Calculated properties

PBE0-D3(BJ)//ωB97X-D3(BJ) run on gas-phase dissociative ionization e⁻ + GaMe2(NHtBu) → GaMe2⁺ + NHtBu + 2 e⁻ (remark: not checked against measurements) finished: thermodynamic threshold energy at 0 K = 9.46 eV
r²SCAN+rVV10//rev-vdW-DF2 run on SiClN(CH3)2(ads) → SiN(CH3)2(ads) + Cl(ads) on TiSi(210) (Si termination, b < c < a setting) (remark: not checked against measurements) finished: reaction energy relative to isolated adsorbed species, without coadsorbate interactions = 0.05 eV
r²SCAN+rVV10 run on a free-standing (001) film of 6 cation layers cut from anatase (I41/amd) TiO2, 2×2 cell, with 3 NH3 taken up on each face per 57 Å² cell (remark: not checked against measurements; sensitive to the arrangement of H) finished: average bond length of 3-fold coordinated O at the surface with the lower vacuum level = 1.96 Å, mean Bader partial charge of O with cation coordination number 3 at the lower-vacuum-level termination = -1.20 e, avg. bond length of OH bound to 1 cation (lower-E_vac face) = 1.95 Å, average Bader charge of OH bonded to 1 cation on the surface with the lower vacuum level = -0.65 e
PBEsol run on TiO2 (rutile), (101) film strained 50% of the way to the lattice of RuO2, space group P21/c, the ideal rutile cell's axes (remark: not checked against measurements) finished: a-axis lattice constant = 4.602 Å, b lattice parameter = 4.530 Å, c-axis lattice constant = 2.945 Å, V/Z = 30.70 Å³, maximum deviation from 90° of the angles between lattice vectors = 0.5 deg
r²SCAN with semicore states run on amorphous mixed oxide of indium, gallium and zinc in the atomic proportions 1:1:4, O atom (bonded to 2 In and 2 Zn at 1.96 to 2.13 Å), non-defective cell, melt-quench realization 1 (remark: such values missed their lab check; a learned potential made the glass; the sign means little, as η is near 1) finished: electric quadrupole coupling constant C_Q of the O-17 nucleus = 2.88 MHz
CCSD(T)//ωB97X-D3(BJ) run on gas-phase dissociation C2H3F → CH2=CF + H, parent molecule: fluoroethylene (remark: not checked against measurements) finished: bond dissociation energy at 0 K = 4.78 eV
r²SCAN+rVV10 run on hydrogenated amorphous silicon carbonitride (a-SiCN:H, 39 at.% H, Si36N22C28H54 cell), reaction Si-H + H2 → Si-H + H2 of one molecule with one Si-H bond, cleavage of one 1.48 Å bond chosen for a low-lying transition state, between an attacked Si bonded to 1 H and 3 C and a leaving H bonded to 1 Si (remark: the glass is a bond-switching model) finished: ZPE correction to the energy of the reactant complex (relative to the isolated molecule and pristine glass) = 0.09 eV
harmonic transition-state theory on r²SCAN+rVV10//rev-vdW-DF2 run on reaction Ta(CH3)3Cl2* + Al(CH3)2* → Ta(CH3)3Cl* + Al(CH3)2Cl* on the Al-terminated Al3Ta(110) surface (remark: the same calculation in rev-vdW-DF2 missed its lab check on barriers; an adsorbed state has a lower form, perhaps behind a barrier; only an estimate, as no saddle converged) finished: log10 of the forward rate constant in site⁻¹ s⁻¹ at 200 °C and unit coverages = 9.3, log10 of the forward rate constant in site⁻¹ s⁻¹ at 300 °C and unit coverages = 9.9, log10 of the forward rate constant in site⁻¹ s⁻¹ at 400 °C and unit coverages = 10.3